DFT results

Compound & Symmetry & Case & lab value & Functional & Remark & Electron affinity χ [eV] \\
\hline
SrCaGe (strontium calcium germanide) & Pnma & (001) slab, 18.4 Å thick film & - & GGA-PBE & - & 2.38 \\
ordered In$_{0.4}$Ga$_{0.2}$Al$_{0.4}$As(11-20) surface & R3m & 4.1 Å thick film & - & PBE+D3(BJ) & - & 3.50 \\
InGaO$_3$ (indium gallium oxide) & R-3 & (0001) slab, 4.7 Å thick film & - & GGA-PBEsol & - & 3.97 \\
beta-Ge$_3$N$_4$(0001) surface & - & 6.2 Å thick film & - & HSE06@PBE & - & 4.64 \\
GaSe (gallium selenide) & - & neutral Se-site vacancy (V$_{\mathrm{Se}}$) in a sheet, 64-atom host supercell & - & GGA-PBE & - & 4.44 \\
CdS (cadmium sulfide) & - & film with its surfaces parallel to the (11-20) planes, thickness ~8 Å, Te replacing the outermost S atoms & - & HSE03 & - & 3.64 \\
MoSeTe & P-3m1 & two-dimensional crystal, 2-layer slab & - & DFT-LDA & - & 3.83 \\
Ga2BAs3 & P3m1 & (11-20) surface, 5.8 Å film & - & r²SCAN & - & 4.95 \\
tetragonal Cu$_2$CdGeSe$_4$(100) surface & - & 14.3 Å thick film & - & r²SCAN & - & 4.95 \\
Si$_3$Ge$_2$Sn(010) surface & Imm2 & film thickness: 8.1 Å, termination: H & - & MS2 & - & 3.46 \\
InAl$_2$P$_2$As(11-20) surface & P3m1 & 8.0 Å thick film & - & PBE0@PBE & - & 3.61 \\
ordered In$_{0.75}$Ga$_{0.25}$N(010) surface & Cm & 6.9 Å thick film & - & GGA-PBEsol & - & 4.78 \\
AlTaO$_4$ (aluminum tantalum oxide) & P2/c & (001) slab, 7.4 Å thick film & - & GGA-PBE & - & 3.64 \\
Bi2InSbS2Te4 & - & sheet & - & r²SCAN & doubtful & 4.36 \\
AgCuS (silver copper sulfide) & Cmcm & (100) slab, 5.9 Å thick film & - & GGA-PBE & - & 3.71 \\
W$_3$S$_4$Se$_2$ & Cm & two-dimensional crystal, 2-layer slab & - & LAK & doubtful & 3.40 \\
ordered Sc$_{0.5}$Al$_{0.5}$N(11-20) surface & P3m1 & 6.7 Å thick film & - & GGA-PBE & - & 2.17 \\
GaAlNAs(11-20) surface & R3m & 5.3 Å thick film & - & GGA-PBE & - & 4.24 \\
ordered In$_{0.8}$Ga$_{0.2}$P$_{0.8}$As$_{0.2}$(010) surface & Cm & 4.1 Å thick film & - & GGA-PBEsol & - & 3.72 \\
α-quartz SiO$_2$(0001) surface & - & 5.4 Å thick film & SiO2 (amorphous): electron affinity = 0.9 eV (298 K) & GGA-PBE & - & 4.77 \\
AlGa3Te4 & - & sheet & - & r²SCAN & - & 3.83 \\
ZrO$_2$ (zirconium oxide) & - & film with its surfaces parallel to the (001) planes, thickness ~8 Å, Hf replacing the outermost Zr atoms & - & r²SCAN & - & 1.83 \\
ordered InTe$_{0.5}$S$_{0.5}$(100) surface & Pmn2$_1$ & 6.3 Å thick film & - & RPBE & - & 4.57 \\
Ga3AlPAs3 & R3m & (11-20) surface, 4.0 Å film & - & GGA-PBEsol & - & 3.77 \\